First-principles data

- Si2Se, neutral Si vacancy (next to 4 Si) in a sheet, 24-atom cell: PBEsol (remark: doubtful) electron affinity 4.72 eV
- stetindite (CeO<sub>4</sub>Si), (110) slab, 9.9 Å thick layer: r²SCAN electron affinity 5.90 eV
- ordered Hg<sub>0.5</sub>Zn<sub>0.5</sub>O(10-10) slab in R-3m, 5.5 Å thick layer: r²SCAN electron affinity 4.99 eV
- F<sub>6</sub>FrNb(11-20) slab in R-3, 12.2 Å thick layer: r²SCAN electron affinity 3.89 eV
- F<sub>4</sub>Zr(001) slab in P2<sub>1</sub>/c, 11.5 Å thick layer: WC electron affinity 4.83 eV
- LaO<sub>3</sub>Y(10-11) slab in P6/mmm, 8.1 Å thick layer: HSE06 electron affinity 1.09 eV
- KNaPdSe<sub>2</sub>(110) slab in Cmc2<sub>1</sub>, 7.1 Å thick layer: PBEsol electron affinity 3.23 eV
- AsLi<sub>3</sub>(0001) slab in P6<sub>3</sub>/mmc, 15.6 Å thick layer: HSE06 electron affinity 1.79 eV